Computed values

formula, case, functional, remark, "stable defect charge at EF = 0, with EF measured from the VBM of bixbyite In₂O₃ [e]", equilibrium charge state (EF at the CBM of bixbyite-type In₂O₃) [e]
O vacancy in the near-interface region of amorphous Al₂O₃ on (001)-oriented bixbyite In₂O₃, "in the amorphous Al₂O₃, 0.1 Å away from interface 1", TASK, one site in one model; shallow levels aren't counted; a nearby site is lower; a lower state of another sort isn't counted; includes a wider rearrangement of the stack; a lower structure may be missing, 2, 0.00